Computed values

| Crystal | Space group | Case | Method | Remark | Result |
|---|---|---|---|---|---|
| Mo7RuN8 | P3m1 | - | r2SCAN+D3(BJ)-ATM | - | DOS near EF (about ±0.4 eV) 0.355 states/eV per atom |
| 1T-tantalum disulfide | - | I at the S position (IS), 25% I | rVV10 | - | DOS near EF (about ±0.4 eV) 0.578 states/eV per atom |
| Ti5ZnAl4 | P4/mmm | neutral Zn vacancy, 40-atom cell | OFR2 | - | DOS near EF (about ±0.4 eV) 0.905 states/eV per atom |
| Mn4GaAl3 | Pmmm | neutral Al antisite on the Mn site (AlMn) (next to 6 Al, 2 Ga and 4 Mn), 32-atom cell | r²SCAN | - | DOS near EF (about ±0.4 eV) 0.502 states/eV per atom; spin polarisation in the vicinity of the Fermi level -30.60 %; total spin magnetic moment of the cell 40.62 μ_B; maximum spin magnetic moment on a single atom 3.010 μ_B |
| Ti3Zn2N | P4132 | - | MS0 | - | DOS near EF (about ±0.4 eV) 0.878 states/eV per atom |
| Ti2Al5 | P-1 | - | BEEF-vdW | - | DOS near EF (about ±0.4 eV) 0.617 states/eV per atom |
| Ba2LaPd4Sn3 | C222 | Ca at the Ba position (CaBa), 1 in 6 | r2SCAN+SOC | - | DOS near EF (about ±0.4 eV) 0.558 states/eV per atom |
| Au2AgInSb | P3m1 | - | HSE | - | DOS near EF (about ±0.4 eV) 0.324 states/eV per atom |
| Hf2NbPd9 | P4/mmm | Zr at the Hf position (ZrHf), 1 in 4 | r2SCAN+rVV10 | - | DOS near EF (about ±0.4 eV) 0.745 states/eV per atom |
| Ta2CuAl5 | P4/mmm | - | r2SCAN+SOC | - | DOS near EF (about ±0.4 eV) 0.486 states/eV per atom |
| TiCoPtCu | Pmmm | Cd at the Cu position (CdCu), 1 in 8 | vdW-DF3-opt2 | - | DOS near EF (about ±0.4 eV) 0.580 states/eV per atom |
| Y10Ga3As3 | P-62m | - | GGA-PBEsol | - | DOS near EF (about ±0.4 eV) 0.782 states/eV per atom |
| ScPt2Zn | P63/mmc | neutral Sc interstitial, 32-atom cell | r2SCAN+SOC | - | DOS near EF (about ±0.4 eV) 0.384 states/eV per atom |
| Ta2WMoSe8 | P-6m2 | neutral missing Ta atom (VTa), 36-atom cell | rVV10 | - | DOS near EF (about ±0.4 eV) 0.393 states/eV per atom |
| Ta3W2N5 | Amm2 | neutral missing N atom (VN) (site 1 of 5), 50-atom cell | HSE | - | DOS near EF (about ±0.4 eV) 0.227 states/eV per atom |
| TiCu6Al6 | C2/m | neutral Al antisite on the Cu site (AlCu) (site 2 of 2), 26-atom cell | HSE | - | DOS near EF (about ±0.4 eV) 0.230 states/eV per atom |
| Ca6In2O | Fm-3m | C at the O position (CO), 1 in 4 | GGA-PBEsol | doubtful | DOS near EF (about ±0.4 eV) 0.775 states/eV per atom |
| W2TiMoS8 | P3m1 | Sb substituting for Mo, 1 in 4 | BEEF-vdW | - | DOS near EF (about ±0.4 eV) 0.222 states/eV per atom |
| Zr3Au2In | P4/mmm | neutral In vacancy, 24-atom cell | HSE12s | - | DOS near EF (about ±0.4 eV) 0.859 states/eV per atom |
| Hf3ZrMn2 | P4/mmm | - | r²SCAN | - | DOS near EF (about ±0.4 eV) 1.222 states/eV per atom |
| TiTaCu2Ge4 | P4mm | neutral Ta vacancy, 32-atom cell | GGA-PBEsol | - | DOS near EF (about ±0.4 eV) 0.381 states/eV per atom |
| AlGa2PAs2 | C2/m | - | MGGAC | - | DOS near EF (about ±0.4 eV) 0.406 states/eV per atom |
| Y2Co3Ge | P63/mmc | - | HSE12s | - | DOS near EF (about ±0.4 eV) 0.601 states/eV per atom |
| RuIrCu2Al8 | P422 | Ag at the Cu position (AgCu) (next to 8 Al and 2 Ru), 1 in 8 | GGA-PBEsol | - | DOS near EF (about ±0.4 eV) 0.451 states/eV per atom |